First-principles data

tetragonal LaRhAl$_5$ (space group P4/mmm, No. 123); r2SCAN; free-carrier plasma energy without interband screening 4.79 eV; minimum Drude plasma frequency over polarization directions 3.34 eV; lowest plasmon energy 15.02 eV; −ε$_1$/ε$_2$ at 633 nm 0.01; solar absorptivity of the opaque material 43 %; VLT (10 nm film) 25 %
rhombohedral Ga$_2$Hf$_5$N$_3$ (space group R-3m, No. 166); r2SCAN; free-carrier plasma energy without interband screening 3.37 eV; minimum Drude plasma frequency over polarization directions 3.01 eV; lowest plasmon energy 15.77 eV; solar absorptivity of the opaque material 42 %; VLT (10 nm film) 17 %; spectral width of the hyperbolic regime 0.00 eV
La2ZnSn (space group Fm-3m); r2SCAN; free-carrier plasma energy without interband screening 3.57 eV; lowest plasmon energy 11.82 eV; solar absorptivity of the opaque material 43 %; VLT (10 nm film) 21 %; mean ε2 over 800–2500 nm (interband only, no Drude term) 34
MnFe6Ga (space group P-6m2); r2SCAN; free-carrier plasma energy without interband screening 3.41 eV; minimum Drude plasma frequency over polarization directions 2.69 eV; lowest plasmon energy 14.95 eV; solar absorptivity of the opaque material 39 %; VLT (10 nm film) 15 %; spectral width of the hyperbolic regime 0.00 eV
Cu3TeS4 (space group Pmn21); r2SCAN; free-carrier plasma energy without interband screening 1.89 eV; minimum Drude plasma frequency over polarization directions 1.60 eV; lowest plasmon energy 8.22 eV; solar absorptivity of the opaque material 58 %; VLT (10 nm film) 34 %; spectral width of the hyperbolic regime 0.00 eV
tetragonal Y$_2$IrPt$_3$Si$_4$ (space group P-4m2, No. 115); r2SCAN; free-carrier plasma energy without interband screening 4.55 eV; minimum Drude plasma frequency over polarization directions 3.95 eV; lowest plasmon energy 18.58 eV; solar absorptivity of the opaque material 48 %; VLT (10 nm film) 34 %; spectral width of the hyperbolic regime 0.00 eV
orthorhombic Sr$_2$Au$_3$Ga$_2$ (space group Cmcm, No. 63); r2SCAN; free-carrier plasma energy without interband screening 3.70 eV; minimum Drude plasma frequency over polarization directions 3.40 eV; lowest plasmon energy 11.18 eV; −ε$_1$/ε$_2$ at 633 nm 0.47; solar absorptivity of the opaque material 39 %; VLT (10 nm film) 34 %
monoclinic ScZr$_5$Ir$_6$ (space group C2/m, No. 12); r2SCAN; free-carrier plasma energy without interband screening 4.59 eV; minimum Drude plasma frequency over polarization directions 3.98 eV; lowest plasmon energy 13.41 eV; −ε$_1$/ε$_2$ at 633 nm 0.09; solar absorptivity of the opaque material 41 %; VLT (10 nm film) 23 %
monoclinic NbPd$_2$Pt$_4$ (space group C2/m, No. 12); r2SCAN; free-carrier plasma energy without interband screening 3.64 eV; minimum Drude plasma frequency over polarization directions 3.06 eV; −ε$_1$/ε$_2$ at 633 nm 0.07; solar absorptivity of the opaque material 33 %; VLT (10 nm film) 12 %; spectral width of the hyperbolic regime 0.00 eV
trigonal CoAu$_3$Al$_6$ (space group P3m1, No. 156); r2SCAN; free-carrier plasma energy without interband screening 4.71 eV; minimum Drude plasma frequency over polarization directions 2.89 eV; lowest plasmon energy 16.88 eV; solar absorptivity of the opaque material 44 %; VLT (10 nm film) 18 %; spectral width of the hyperbolic regime 0.08 eV
tetragonal Ti$_2$ReZn (space group P4/mmm, No. 123); r2SCAN; free-carrier plasma energy without interband screening 3.71 eV; minimum Drude plasma frequency over polarization directions 3.63 eV; lowest plasmon energy 15.68 eV; solar absorptivity of the opaque material 47 %; VLT (10 nm film) 21 %; spectral width of the hyperbolic regime 0.00 eV
orthorhombic LaNiIn$_4$ (space group Pmma, No. 51); r2SCAN; free-carrier plasma energy without interband screening 3.16 eV; minimum Drude plasma frequency over polarization directions 2.45 eV; lowest plasmon energy 11.87 eV; −ε$_1$/ε$_2$ at 633 nm 0.34; solar absorptivity of the opaque material 37 %; VLT (10 nm film) 20 %